Within an independent-particle absorption spectrum (r2SCAN, shifted to HSE06's gap), hexagonal NaBa₂Mg₂Sb₂As (space group P6₃/mmc, #194) (gap: HSE06, wavelength: 589, thickness: 50) is found to have a computed offset of the absorption edge above Eg of 0.54 eV, an optical constant n at 589 nm of 3.66 and a birefringence value (Δn) at λ = 589 nm of 0.307.
Within r2SCAN+rVV10, tetragonal CsScPt₄P₂ (cesium scandium platinum phosphide) (space group P4/mmm, #123) is found to have a density ρ of 9.89 g/cm^3, a cohesive energy (E_coh) of 5.37 eV/atom and a N(EF) of 0.404 per eV per atom.